DFT results

crystal  symmetry  system  method  remark  result
Ca₂BaAs₂  P3̄m1  -  hybrid DFT (HSE06)  -  calculated minimum direct band gap 2.250 eV
NbSbP2O10  P4mm  +1.6% biaxial strain in the (001) plane, other dimensions held  hybrid DFT (HSE06)  -  calculated minimum direct band gap 2.872 eV
ordered Rb₃Au₂Br₀.₅Cl₀.₅  I4/mmm  fixed Cs₆Au₄BrCl cell  DFT (PBEsol)  -  calculated minimum direct band gap 1.184 eV
TlLiCs₂Cl₆  Fm3̄m  biaxially strained by +0.5% in the (001) plane  hybrid DFT (HSE06)  -  calculated minimum direct band gap 2.835 eV
ordered Zn₀.₂₅Mg₀.₇₅S₀.₇₅Se₀.₂₅  R3m  biaxially strained by +0.5% in the (112̄0) plane  DFT (PBEsol)  -  calculated minimum direct band gap 2.036 eV
ordered Cd₀.₆Mg₀.₄S₀.₈Te₀.₂  R3m  -  hybrid DFT (HSE06)  -  calculated minimum direct band gap 1.425 eV; orientationally averaged effective hole mass (harmonic average) 0.469 m_0
BiIrTi  F4̄3m  -  DFT (r2SCAN)  doubtful: two programs disagree under PBEsol  calculated minimum direct band gap 0.911 eV
RbKAuSb  P21/m  on the lattice of RbKAuAs  DFT-LDA  -  calculated minimum direct band gap 0.836 eV